Calculated properties

- Ba₂ZrTiO₆ [Fm3̄m], uniaxial [110] strain of +1%: GGA-PBE (remark: doubtful: the result may have an error that comes from the set-up or the analysis) mean electron mass 0.61 electron masses